Simulation summary

Q: What does r²SCAN give for MoBiN$_3$ (Ama2, No. 40) (+1% uniaxial strain along [100])?
A: The calculated bandgap energy is 0.84 eV.

Q: What does TM give for RhHf (P4/mmm, No. 123) (on the lattice of NbRh)?
A: The N(E) within ~0.2 eV of E$_F$ is 0.847 states/eV per atom and the mean Fermi velocity ⟨v$_F$⟩ is 6.035 10⁵ m/s.

Q: What does HISS give for Fe$_3$Pt$_2$Mn$_3$ (R$\bar{3}$m, No. 166) (remark: not the ground state; doubtful: the run may have ended in a false, metastable or unconverged electronic or spin state)?
A: The net magnetization is 2.28 μ_B/atom.

Q: What does PET-OMAD-S (machine-learned potential) give for RhCsS$_2$ (R3m, No. 160)?
A: The single-crystal elastic constant C44 is 30.05 GPa, the Voigt-Reuss-Hill Poisson ratio ν$_{VRH}$ is 0.282, the longitudinal sound velocity v$_l$ (polycrystalline) is 4.474 km/s, the polycrystalline shear wave velocity is 2.464 km/s and the Debye temperature from elastic constants is 293.7 K.

Task: estimate the HSE06+BSE result for Sr2MgH6 (P-3m1) (+2% uniaxial strain along [11-20]).
Answer: index of refraction at 589 nm (excitons included) 2.361

Q: What does SG4 give for Cd2SnGeP4 (Fmm2)?
A: The V/N is 23.4 Å^3/atom.

Q: What does HSE give for Cu2FeSiS4 (Pmn21) (spins up-up-down-down) (remark: doubtful)?
A: The ΔE vs. the FM-start solution is -9.923 meV per Fe atom.

Q: What does HSE give for SnGa$_2$MgN$_4$ (Pmm2, No. 25)?
A: The strong-absorption onset (α = 10 μm⁻¹) is 3.832 eV, the RI at 193 nm is 2.656 and the extinction coefficient at 193 nm is 0.824.

Q: What does HSEsol give for Ti$_8$Si$_2$C$_3$N (Cm, No. 8) (+3% shear strain between [001] and [010])?
A: The calculated bandgap energy is 0.00 eV.

Task: estimate the GGA-PBEsol result for MnCuO$_2$ (P$\bar{1}$, No. 2) (+2% biaxial strain in the (001) plane, other dimensions held).
Answer: calculated bandgap energy 0.67 eV

Task: estimate the HSE result for CdSb$_2$ (P$\bar{3}$m1, No. 164) (remark: doubtful: it includes the strain energy of another functional's geometry).
Answer: total energy with respect to the I4122 structure 139.8 meV atom⁻¹

Task: estimate the PET-OMat-S (machine-learned potential) result for ZnBa$_2$SeO$_6$ (Fm$\bar{3}$m, No. 225).
Answer: V/N 13.3 Å^3/atom